{"formula": "CdBr2", "case": "2D sheet", "xc": "rSCAN", "in-plane ⟨Y_2D⟩ [N/m]": 26.56}